{"formula": "α-Al2O3", "sg": "R-3c", "case": "nitrogen replacing oxygen adjacent to calcium replacing aluminum (N_O–Ca_Al)", "xc": "PBE0", "remark": "the host may rearrange around Ca_Al–N_O(+2)", "pair binding energy (Ca_Al (q = 0) + N_O (q = +2) → (Ca_Al–N_O) (q = +2), positive means attraction) [eV]": 3.10}
{"formula": "Au1 Ba6 Pd2", "sg": "C2/m", "xc": "r2SCAN+rVV10", "E_form [eV atom⁻¹]": -0.4}
{"formula": "Cu2 O4 W1", "sg": "P-1", "case": "iron replacing copper (Fe_Cu), on the 2i (0.22, 0.7, 0.4) site", "xc": "r2SCAN with HSE06 band edges", "no. of unpaired electrons for defect charge +1": 4, "no. of unpaired electrons for defect charge 0": 3, "no. of unpaired electrons for defect charge -1": 2}
{"formula": "O3 Sr1 Ti1", "sg": "R-3c", "case": "titanium self-interstitial (Ti_i)", "xc": "hybrid DFT (HSE06)", "remark": "By its imaginary polar vibration the perfect crystal would distort at 0 K, and these numbers are for the undistorted form", "(4+/3+) CTL above the VBM [eV]": 2.62, "(4+/3+) CTL below the CBM [eV]": 0.79}